r2SCAN meta-GGA run on L12 ZrRh3 in #221, biaxial ε∥ = +2.4%, (111) plane (remark: without LO-TO splitting) finished: top zone-centre optical mode = 204 cm^-1
PET-OMat-S (machine-learned potential) run on Ru2Ir2Co in #71 (remark: without LO-TO splitting) finished: top zone-centre optical mode = 231 cm^-1
rSCAN run on ScGaAl2N4 in Cmmm, +2.4% uniaxial strain along [100] finished: calculated band-gap energy = 2.48 eV
r2SCAN meta-GGA run on HfGe3O8 in #6 finished: calculated smallest direct gap = 4.090 eV
DFT (PBEsol) run on Ba2CdIn in #225 finished: N(E) within ~0.2 eV of EF = 0.742 states/eV per atom, mean Fermi speed = 4.865 10⁵ m/s
rVV10 run on HfVI6 in C2/m, +1.5% biaxial strain in the (0001) plane, other dimensions held finished: maximum phonon frequency at Γ (simulation cell) = 202.1 cm^-1, maximum site-projected spin moment = 2.501 Bohr magnetons, energy difference ΔE with respect to the unstrained lattice = 1.692 meV per atom, direction-averaged in-plane stress σip (positive for tension) = 0.462 GPa
DFT (PBEsol) run on Sb2SO6 in #15 (remark: doubtful: two programs disagree under PBEsol) finished: average volume per atom = 13.4 Å³ per atom
DFT (PBEsol) run on SrZnPdGe2 in #119 finished: K0 = 80 GPa